First-principles data

Ni2PCl [P-4m2], -0.8% (110) biaxial strain
functional: GGA-PBE
strain component in the direction normal to (110): 1.372 %

Fe3MnLa4Si4 [P-4m2], +4.5% (110) biaxial strain
functional: GGA-PBEsol
strain component in the direction normal to (110): -1.467 %

ZrHfSi2O8 [I-4m2], +0.5% (110) biaxial strain
functional: GGA-PBE
strain component in the direction normal to (110): -0.583 %

CoNiNa2As2 [P-4m2], -1.5% (110) biaxial strain
functional: GGA-PBE
strain component in the direction normal to (110): 0.855 %

NbTaN [P4/nmm], +2% (110) biaxial strain
functional: GGA-PBEsol
strain component in the direction normal to (110): -1.466 %

SnHfSi2O8 [I-4m2], +2% (110) biaxial strain
functional: GGA-PBE
strain component in the direction normal to (110): -2.317 %

Nb8Ni2SnSi [P422], +2.25% biaxial strain in the (110) plane
functional: GGA-PBEsol
strain component in the direction normal to (110): -1.806 %

CoNi2Si6 [I4/mmm], -1% biaxial strain in the (110) plane
functional: GGA-PBE
strain component in the direction normal to (110): 1.129 %

NaAlSi [P4/nmm], +0.5% biaxial strain in the (110) plane
functional: GGA-PBE
strain component in the direction normal to (110): -0.364 %

RhLaGe3 [I4mm], +1.5% (110) biaxial strain
functional: r²SCAN
strain component in the direction normal to (110): -1.185 %

Co6FeMn [P4/mmm], -0.8% (110) biaxial strain
functional: GGA-PBEsol
remark: doubtful
strain component in the direction normal to (110): 0.418 %

NiPdBaAs2 [I-4m2], -1% (110) biaxial strain
functional: GGA-PBEsol
strain component in the direction normal to (110): 1.169 %

Cd3Hg2Se5 [I-4m2], -2.4% biaxial strain in the (110) plane
functional: GGA-PBEsol
strain component in the direction normal to (110): 3.452 %

VTiO4 [I-4m2], +2.25% (110) biaxial strain
functional: GGA-PBEsol
strain component in the direction normal to (110): -2.369 %

SnZrBa2O6 [P4/mmm], -2.4% (110) biaxial strain
functional: GGA-PBEsol
strain component in the direction normal to (110): 1.507 %

Zr2TiHfO8 [I-42m], -1.5% (110) biaxial strain
functional: GGA-PBE
strain component in the direction normal to (110): 1.923 %